Computed values

GeSi5N8 (Pm), -3% biaxial strain in the (010) plane, other dimensions held
functional: r²SCAN
hole mass (harmonic mean over directions): 0.994 m_e
energy relative to the unstrained cell: 39.02 meV/atom
mean in-plane stress, positive in tension: -20.05 GPa

WGa3In3O12 (R3, #146)
functional: GGA-PBE
hole mass (harmonic mean over directions): 4.264 m_e